| Formula | Space group | Case | Functional | Remark | Formation energy [eV/atom] |
|---|---|---|---|---|---|
| Pd2B | P63/mmc | - | MACE-MPA-0 (machine-learned potential) | - | -0.13 |
| Ti3Ga4 | Immm | - | DFT-PBEsol | - | -0.44 |
| Ag9Au | Pmmm | - | hybrid DFT (HSE06) | - | -0.01 |
| MgAl2Se2S2 | C2 | - | DFT-PBEsol | - | -1.05 |
| ordered MgP0.5As1.5 | Cmc21 | - | GAM | - | 0.07 |
| RbTlSc2S4 | P-6m2 | - | hybrid DFT (HSE06) | - | -1.71 |
| Be8HfNb3 | Fmmm | - | r²SCAN+SOC | - | -0.21 |
| Ta2WCo5 | Pmmm | - | rMS-RPBEl | doubtful: it includes the strain energy of another functional's geometry | -0.10 |
| ordered Ag4Al1.5Ga1.5 | Pm | Pm chemical order, 58% hetero-pairs | r²SCAN+D4+SOC | doubtful: it includes the strain energy of another functional's geometry | 0.01 |
| MoRh5 | Cmmm | - | hybrid DFT (HSE06) | - | -0.24 |
| ordered In0.5Al0.25Ga0.25Se | P1 | - | DFT-PBEsol | - | -0.54 |
| Mo2IrCo | P4/mmm | - | vdW-DF-cx | - | -0.16 |
| Hf2Ru3N5 | I4/mmm | - | SevenNet-0 (machine-learned potential) | - | -0.37 |
| BaSrGeS4 | P21/m | - | DFT-PBEsol | - | -1.50 |
| Hf3TaNi4 | P4/mmm | - | AM05 | doubtful: it includes the strain energy of another functional's geometry | -0.33 |
| Sc4P3S | Cmmm | - | DFT (LDA) | doubtful: it includes the strain energy of another functional's geometry | -1.77 |